* zinc blende AlP (F-43m), interstitial H (H<sub>i</sub>): r²SCAN Bader charge of the H atom in charge state +1 -0.66 e, Bader charge of the H atom in charge state -1 -0.76 e
* an isolated pair of neutral Si and Sn atoms, lowest electronic state found, head-on collision, by centre-of-mass energy: scalar-relativistic MP2 (remark: not checked against measurements) minimum approach distance at an energy of 1 eV 1.818 Å, minimum approach distance at an energy of 3 eV 1.723 Å, minimum approach distance at an energy of 10 eV 1.540 Å, minimum approach distance at an energy of 30 eV 1.302 Å, minimum approach distance at an energy of 100 eV 1.020 Å, minimum approach distance at an energy of 300 eV 0.791 Å
* non-crystalline InGaZnO<sub>4</sub>, O atom (bonded to 1 In, 1 Ga and 2 Zn; 2.72 Å from the defect) at an O vacancy (charge 0; the missing O was bonded to 1 In and 3 Zn; nearest metals In at 1.6 Å, Zn at 1.8 Å, Zn at 2.2 Å, Zn at 2.6 Å and In at 3.2 Å): r²SCAN (remark: such values missed their lab check; a learned potential made the glass) electric quadrupole coupling constant C_Q of the O-17 nucleus 1.79 MHz, EFG asymmetry parameter η 0.82
* AlCl3 on the siloxane-terminated α-quartz SiO2(0001) surface, coverage 0.70 per nm², intact: ωB97M-V//r2SCAN+rVV10 (remark: not checked against measurements; counts from the monomer, though the vapour can be largely dimers) binding energy to the surface (negative if bound) -0.79 eV
* AlB2-type YB2 (P6/mmm): RPBE + Boltzmann transport with electron-phonon scattering (remark: the same calculation in r2SCAN missed its lab check on Hall coefficients for a constant mean free path; the functionals disagree on the Hall coefficient's sign) ordinary low-field Hall coefficient R<sub>H</sub> for B ∥ a at 295 K (negative for electrons) 0.490 ×10⁻¹⁰ m³/C, ordinary weak-field Hall coefficient at 295 K with the field along the c axis (negative for electron-like carriers) -1.30 ×10⁻¹⁰ m³/C, ordinary ⟨R<sub>H</sub>⟩ (295 K, B → 0, orientation average) -0.108 ×10⁻¹⁰ m³/C
* amorphous oxide with a metal composition of In:Ga:Zn = 1:1:4, Zn atom (bonded to 4 O at 1.94 to 2.09 Å) (the lower in coupling of 2 such), defect-free quenched configuration #3: HSE06 on r2SCAN geometries (remark: such values missed their lab check; a learned potential made the glass) zinc-67 quadrupolar coupling C_Q 18.1 MHz
* Si(001)-(2×1):H surface with SB steps of the nonrebonded type, bare only at the reaction site, reaction PH3(g) → PH2* + H* (dissociative adsorption) at two neighbouring atoms of a step's edge (bare Si and bare Si), lateral cell area of 4.73 nm²: rev-vdW-DF2//r2SCAN+rVV10 (remark: r2SCAN+rVV10 missed its lab check on barriers; a spin crossing wasn't calculated) activation energy with respect to the adsorbed reactant 0.10 eV, energy of the transition state above the separated reactants -0.90 eV, E<sub>a</sub>,rev 1.53 eV
* acid dissociation [Si(H<sub>3</sub>SiO<sub>4</sub>)<sub>2</sub>(OH)<sub>2</sub>] ⇌ [Si(H<sub>2</sub>SiO<sub>4</sub>)(H<sub>3</sub>SiO<sub>4</sub>)(OH)<sub>2</sub>]⁻ + H⁺ in water, ligand, in any protonation state: silicate: ωB97M-V/SMD//B3LYP-D4 with 12 explicit outer waters (remark: this method missed its lab check; the method's mean absolute error on like measurements is 1.6 log units) −log K<sub>a</sub> at 25 °C 4.6, Δ<sub>r</sub>G⦵(25 °C) 26.2 kJ/mol
* cadmoselite (CdSe), substitutional As impurity at the Se site (As<sub>Se</sub>): DD-RSH-CAM (remark: this method missed its lab check on levels) no-phonon line energy for electron trapping by the defect in charge state 0 1.21 eV
* MgCu2-type Al<sub>2</sub>Sc, after r2SCAN structural relaxation: HSE06 + Boltzmann transport with a constant relaxation time (remark: the same calculation in r2SCAN missed its lab check on Hall coefficients for a constant mean free path) low-field ordinary Hall constant at 295 K (positive if hole-like) 4.00 ×10⁻¹⁰ m³/C
* (Zn, Si)-codoped w-Al<sub>0.75</sub>Sc<sub>0.25</sub>N with Zn on 2.08% and Si on 2.08% of cation sites, stress-free, Al<sub>34</sub>Sc<sub>12</sub>SiZnN<sub>48</sub> SQS supercell, one configuration, monodomain: HSE06 (remark: not checked against measurements) piezoelectric stress coefficient e<sub>33</sub> 2.16 C/m², piezoelectric stress coefficient e<sub>31</sub> -0.69 C/m², piezoelectric stress coefficient e<sub>15</sub> -0.28 C/m², e<sub>31</sub>,eff of a substrate-clamped thin film -1.78 C/m²
* pristine Mo(110), reaction [O]* + MoO2Cl2 → Cl* + [O]MoO2Cl* at a full inhibitor layer of pivalic acid (bound by tBuCOOH → C5H9O* + O* + ½ H2; 2.6 per nm²), slab cell with a surface area of 1.54 nm²: optB88-vdW//r2SCAN+rVV10 (remark: not checked against measurements; the top may be a constrained point on the way into the layer) saddle-point energy relative to the isolated reactants -0.28 eV
* gaseous IrO2I2, name: diiododioxoiridium: ωB97X-D3(BJ) zero-point energy 0.189 eV, harmonic frequency of the softest vibrational mode 70 cm-1, ω<sub>max</sub> (harmonic) 1010 cm-1
* gas-phase reaction Ru(dmpd)2 + Si(NH2)4 → Ru(NHSi(NH2)3)(dmpd) + Hdmpd, second reactant: a molecular model of an amino group; surface modeled: silicon nitride; Hdmpd: 2,4-dimethyl-1,3-pentadiene, dmpd: 2,4-dimethylpentadienyl: ωB97X-D3(BJ) (remark: the new group bends back onto the metal, which a surface may not allow) distance between the newly bonded Ru and N atoms in the first product 1.96 Å, Mayer bond order (MBO) of the newly formed Ru–N bond in the first product 0.68, q<sub>Hirshfeld</sub>(Ru) in product 1 0.36 e
* N at the Σ13 (320)[001] symmetric tilt grain boundary in fcc Cu, one solute atom per 0.69 nm²: r²SCAN (remark: not checked against measurements) solute segregation energy at the fracture surface, lowest-energy site of both surfaces, relative to an interstitial site in bulk Cu (negative means attraction to the surface) -1.21 eV
* amorphous oxide with a metal composition of In:Ga:Zn = 3:1:1, O atom (bonded to 2 In and 1 Ga; 3.35 Å from the defect) at an O vacancy (charge +2; the missing O was bonded to 3 In; nearest metals In at 2.6 Å, In at 2.6 Å, In at 2.7 Å, In at 3.1 Å and In at 3.5 Å): r²SCAN (remark: such values missed their lab check; a learned potential made the glass) electric quadrupole coupling constant C_Q of the O-17 nucleus 5.55 MHz, EFG asymmetry parameter η 0.49